{"compound": "a-InGaZnO4 (cooling rate 270 K/ps)", "system": "Ga atom (bonded to 4 O; 2.34 Å from the defect) at interstitial H (charge +1; as a hydroxyl; nearest metals Ga at 2.3 Å, In at 2.5 Å, Ga at 2.5 Å, Zn at 2.6 Å and Ga at 2.7 Å)", "method": "r²SCAN", "remark": "such values missed their lab check; a learned potential made the glass", "gallium-71 quadrupolar coupling C_Q [MHz]": 15.9, "electric-field-gradient (EFG) asymmetry η": 0.17}